First-principles data

* In0.0625Al0.6875Ga0.25Sb/GaSb0.9375As0.0625 interface, coherently strained to (001)-oriented GaSb0.9375As0.0625: HSE06 + SOC electron barrier from the first layer into the second -0.458 eV, hole barrier from the first layer into the second -0.236 eV, calculated first layer's gap 1.26 eV, calculated second layer's gap 0.561 eV
* In0.25Ga0.75Sb/Al0.0625Ga0.9375Sb on In0.125Al0.875Sb(001): HSE06 + SOC electron barrier from the first layer into the second 0.109 eV, hole barrier from the first layer into the second -0.00616 eV, calculated first layer's gap 0.323 eV, calculated second layer's gap 0.426 eV